Computed values

rock-salt RbBr (Fm-3m), (001)-oriented surface, 17.0 Å thin film by GGA-PBEsol -> surface energy per unit area 0.10 J m-2
beta-MoGe2 (I4/mmm), (001) surface, 4.1 Å film by GGA-PBE (remark: doubtful: it includes the strain energy of another functional's geometry) -> surface energy per unit area 1.35 J m-2
orthorhombic Ga3PAsSb (Imm2), (100)-oriented surface, 10.1 Å thin film by LDA -> surface energy per unit area 0.76 J m-2
rutile VO2 (P42/mnm), (001)-oriented surface, 4.3 Å thin film by PET-OMat-S (machine-learned potential) -> surface energy per unit area 1.67 J m-2